Calculations on BaNb2O6 (Pbam, orthorhombic) with r²SCAN yield a ρ_calc of 5.57 g cm⁻³, a decomposition energy (negative if stable) of -51 meV per atom and an E_coh per atom of 6.67 eV per atom. Experimentally, BaNb2O6 (orthorhombic) has a density of 5.44 g/cm³ (298 K).
Calculations on Na2CdO2 (P21/c, monoclinic) with r²SCAN yield a ρ_calc of 4.42 g cm⁻³, a decomposition energy (negative if stable) of -1 meV per atom and an E_coh per atom of 3.13 eV per atom.